Simulation summary

BaPtSi, thin film exposing the (001) face, about 10 Å thick (on the ordered crystal's own axes), with Ga for the outermost Pt
functional: DFT (PBEsol)
density of states within about 0.2 eV of the Fermi energy: 0.434 states/eV per atom

trigonal ZrTi2N3 (P-3m1), (10-10) face, 8.0 Å film
functional: DFT (PBE)
work function: 4.0 eV

cubic Co3NiSi8 (Pm-3m), substitutional Cu on the Ni site, 1 in 4
functional: DFT (PBE)
remark: doubtful
substitution energy: 1.3 eV

hexagonal CaGa2GeTe (P63mc), neutral interstitial O atom, 30-atom cell, from the pure elements
functional: DFT (PBE)
formation enthalpy: -3.6 eV